Calculated properties

## RuCo2NiSi8 (space group Cmmm), -1% biaxial strain in the (001) plane
DFT-PBEsol results
volume: 13.1 Å3/atom

## AlGa$_2$InSe$_4$ (space group P3m1, trigonal), +2% biaxial strain in the (0001) plane
PBE+D3(BJ) results
volume: 26.4 Å3/atom